Simulation summary

Task: estimate the HSE06-D3(BJ)//r2SCAN+rVV10 with a ωB97M-V cluster correction result for the etch step (*O)SiF3 + HF(g) + H2O(g) → *OH + H2O(g) + SiF4(g) (HF breaking the last Si-O back bond, with H2O as the proton's relay; once the site has reacted with 2 HF) on α-cristobalite SiO2(101) with 4.9 NH2 per nm² (1.63 nm² surface cell) (remark: not checked against measurements; a proton is already shared or passed in the adsorbed state; the surface is metastable, as it has a lower form).
Answer: E(slab with both reactants co-adsorbed) − E(slab) − ΣE(isolated molecules) -1.12 eV

Q: What does RPBE//r2SCAN+rVV10 give for the etch step (*C)2(*CH)CH + HF(g) + HF(g) → (*C)2(*CH)CF + HF(g) + H2(g) (HF replacing H, with a second HF as the proton's relay) on (2×1)-reconstructed diamond(100), dimer atoms each terminated by one H (1.01 nm² surface cell) (remark: not checked against measurements)?
A: The E(slab with both reactants co-adsorbed) − E(slab) − ΣE(isolated molecules) is -0.13 eV, the ΔE (separated reactants → separated products) is 0.82 eV, the ΔE_rxn from isolated reactants to adsorbed products (before desorption) is 0.70 eV and the energy cost of releasing both volatile products from the surface into the gas phase is 0.12 eV.

Task: estimate the ωB97M-V//r2SCAN+rVV10 result for the etch step (*N)2(*NH)Si(NH2) + HF(g) + HF(g) → (*N)(*NH)SiF(NH2) + *NH + HF(g) (HF breaking the Si-N back bond (to *N), with a second HF as the proton's relay) on β-Si3N4(0001) surface with 6.0 NH2 and 6.0 NH groups per nm² (1.50 nm² surface cell) (remark: not checked against measurements; a proton is already shared or passed in the adsorbed state).
Answer: initial-state coadsorption energy E_coads for both molecules (negative values indicate binding) -1.40 eV

Q: What does rev-vdW-DF2//r2SCAN+rVV10 give for the etch step *AlF2 + *O + HF(g) + HF(g) → *AlF2-F + *O-H + HF(g) (HF splitting its H-F bond over AlF2 and O, with a second HF as the proton's relay) on amorphous Al2O3 surface with 7.2 fluorine atoms per square nanometer (site with one Al initially bonded to two F (1.65, 1.72 Å) and two O (1.79, 1.82 Å), cell area 1.11 nm²) (remark: not checked against measurements; one patch of a glass that a learned potential made; one site of one small amorphous model; the surface is metastable, as it has a lower form)?
A: The E(slab with both reactants co-adsorbed) − E(slab) − ΣE(isolated molecules) is -1.79 eV, the ΔE (separated reactants → separated products) is -0.37 eV and the ΔE_rxn from isolated reactants to adsorbed products (before desorption) is -1.09 eV.

Q: What does RPBE//r2SCAN+rVV10 give for the etch step (*Si)GeF3 + HF(g) + H2O(g) → *SiH + GeF4(g) + H2O(g) (HF breaking the last Ge-Si back bond, with H2O as the proton's relay; once the site has reacted with 2 HF) on Si0.5Ge0.5(100)-(2×1), with one H on each dimer atom (at the Ge that starts bonded to F at 1.73, F at 1.75, F at 1.75 and Si at 2.39 Å, whose 2.39 Å bond breaks, 1.22 nm² cell) (remark: not checked against measurements; one random arrangement of the alloy)?
A: The E(slab with both reactants co-adsorbed) − E(slab) − ΣE(isolated molecules) is -0.36 eV.